First-principles data

Crystal; System; Method; Remark; Activation energy for molecular desorption from the Arrhenius equation at 250 °C [eV]; Decadic logarithm of the molecular desorption rate constant in s⁻¹ at 150 °C; Decadic logarithm of the molecular desorption rate constant in s⁻¹ at 250 °C; Decadic logarithm of the molecular desorption rate constant in s⁻¹ at 350 °C; Decadic logarithm of the molecular desorption rate constant in s⁻¹ at 450 °C
amorphous SiO2 with a methylated surface, used as a model of SiOCH, having 2.8 Si-CH3 and 1.4 OH per square nanometer; bis(cyclopentadienyl)cobalt adsorbed, 1.45 nm² supercell; transition-state theory on HSE06-D3(BJ)//r2SCAN+rVV10; "not checked against measurements; one patch of a glass that a learned potential made; the slab may have a lower form"; 0.61; 9.7; 11.2; 12.1; 12.8